{"compound": "Ti₀.₂₅Hf₀.₇₅Si₂", "space_group": "No. 63", "system": "random solid solution", "method": "r2SCAN meta-GGA", "mean nearest neighbour distances (Ti–Si) [Å]": 2.72, "mean nearest neighbour distances (Hf–Si) [Å]": 2.76}
{"compound": "Zr₅Ge₀.₇₅Ir₂.₂₅", "space_group": "No. 193", "system": "random solid solution", "method": "r2SCAN meta-GGA", "mean nearest neighbour distances (Zr–Ge) [Å]": 2.91, "mean nearest neighbour distances (Zr–Ir) [Å]": 2.88, "mean nearest neighbour distances (Ge–Ge) [Å]": 3.39, "mean nearest neighbour distances (Ge–Ir) [Å]": 3.42, "mean nearest neighbour distances (Ir–Ir) [Å]": 3.19}
{"compound": "Hg0.5Mn0.5Se", "space_group": "F-43m", "system": "random alloy", "method": "r²SCAN+rVV10", "mean nearest neighbour distances (Hg–Se) [Å]": 2.66, "mean nearest neighbour distances (Mn–Se) [Å]": 2.52}
{"compound": "(Ga₀.₆₂₅Al₀.₃₇₅)₂Se₃", "space_group": "No. 9", "system": "random solid solution", "method": "r2SCAN meta-GGA", "mean nearest neighbour distances (Ga–Se) [Å]": 2.43, "mean nearest neighbour distances (Al–Se) [Å]": 2.41}
{"compound": "Nb₃Te₀.₅Au₀.₅", "space_group": "No. 223", "system": "random solid solution", "method": "r2SCAN meta-GGA", "mean nearest neighbour distances (Nb–Te) [Å]": 2.94, "mean nearest neighbour distances (Nb–Au) [Å]": 2.93}
{"compound": "Mg₀.₉₃₈Ni₀.₀₆₂S", "space_group": "No. 225", "system": "random solid solution", "method": "r2SCAN meta-GGA", "mean nearest neighbour distances (Mg–S) [Å]": 2.60, "mean nearest neighbour distances (Ni–S) [Å]": 2.52}
{"compound": "Pd₃Si₀.₇₅P₀.₂₅", "space_group": "No. 62", "system": "random solid solution", "method": "r2SCAN meta-GGA", "mean nearest neighbour distances (Pd–Si) [Å]": 2.44, "mean nearest neighbour distances (Pd–P) [Å]": 2.42}
{"compound": "Ca₀.₂₅Sr₀.₇₅V₄O₉", "space_group": "No. 85", "system": "random solid solution", "method": "r²SCAN+U", "mean nearest neighbour distances (Ca–O) [Å]": 2.48, "mean nearest neighbour distances (Sr–O) [Å]": 2.56}
{"compound": "Ba0.25Ca0.75Zn2Si2", "space_group": "I4/mmm", "system": "random alloy", "method": "r2SCAN meta-GGA", "mean nearest neighbour distances (Ba–Zn) [Å]": 3.35, "mean nearest neighbour distances (Ba–Si) [Å]": 3.30, "mean nearest neighbour distances (Ca–Zn) [Å]": 3.30, "mean nearest neighbour distances (Ca–Si) [Å]": 3.23}
{"compound": "Gd₂.₆₆₇Y₀.₃₃₃GaO₆", "space_group": "No. 36", "system": "random solid solution", "method": "r2SCAN meta-GGA", "mean nearest neighbour distances (Gd–O) [Å]": 2.39, "mean nearest neighbour distances (Y–O) [Å]": 2.36}
{"compound": "AlScN (Al content 86.7%)", "space_group": "No. 186", "system": "random solid solution", "method": "r2SCAN meta-GGA", "mean nearest neighbour distances (Al–N) [Å]": 1.90, "mean nearest neighbour distances (Sc–N) [Å]": 2.06}
{"compound": "Ni₀.₇₅Fe₀.₂₅MoO₄", "space_group": "No. 13", "system": "random solid solution", "method": "r²SCAN+U", "mean nearest neighbour distances (Ni–O) [Å]": 2.06, "mean nearest neighbour distances (Fe–O) [Å]": 2.10}